The (001) surface of Co5Ni2 (C2/m, #12) (10.8 Å film) was studied in PET-OMat-S (machine-learned potential), where its specific surface energy equals 2.6 J m-2.

Within r²SCAN, Na substituting for Sr in SrCa2Cu2 (P4/mbm) (1 in 6) is found to have a density of states within about 0.4 eV of the Fermi energy of 0.654 states/eV per atom.

The (010) surface of AgGaSTe (Cc, #9) (4.2 Å film) was studied in mBEEF (remark: doubtful: it includes the strain energy of another functional's geometry), where its specific surface energy equals 0.2 J m-2.

Within r²SCAN, neutral antisite iron on the aluminum sublattice (Fe_Al) in Fe2PdAl2B2 (Cmmm, #65) (35-atom cell) is found to have a density of states within about 0.4 eV of the Fermi energy of 0.341 states/eV per atom, a spin polarisation in the vicinity of the Fermi level of -11.03 %, a total magnetic moment per cell of 18.46 Bohr magnetons and a largest atomic spin magnetic moment of 2.990 Bohr magnetons.

Within LDA, Pb substituting for Mg (13-fold site) in Mg2Ga (P-62m) (1 in 18) (remark: doubtful) is found to have a density of states within about 0.4 eV of the Fermi energy of 0.333 states/eV per atom.

ScCu8Sn3 (P3m1, #156) was studied in r²SCAN, where its cell parameter a equals 4.994 angstrom and its lattice constant c equals 8.312 angstrom.

Within HSE03, ZrPdAs (P31m, #157) (remark: doubtful: the average over energy may be far from the value at the Fermi level itself, and can even change the other way) is found to have a density of states within about 0.4 eV of the Fermi energy of 0.531 states/eV per atom.

Iridium on the ruthenium site (Ir_Ru) in CsCl-type RuSi (1 in 16) was studied in GGA-PBEsol, where its density of states within about 0.4 eV of the Fermi energy equals 0.226 states/eV per atom.

The (0001) surface of Ir2In3 (P-3m1, #164) (22.0 Å film) was studied in r2SCAN+SOC, where its specific surface energy equals 1.1 J m-2.

Within HSE12, the neutral gold vacancy (V_Au) in a sheet of AuInTe2 (32-atom cell) is found to have a VBM depth below vacuum of 6.0 eV.

Tin on the gallium site (Sn_Ga) in CdGaSbTe (R3m, #160) (1 in 7) was studied in SCAN (remark: doubtful: it includes the strain energy of another functional's geometry), where its substitution energy equals 0.8 eV.

The neutral germanium vacancy (V_Ge) (next to 4 Ge, 2 Ta and 2 Ti) in TiTaCu2Ge4 (P4mm, #99) (32-atom cell) was studied in r²SCAN, where its density of states within about 0.4 eV of the Fermi energy equals 0.331 states/eV per atom.